First-principles data

tetragonal Sc5P4Se (I4/m) was studied in r2SCAN meta-GGA, where its volume per atom equals 19.1 Å^3/atom.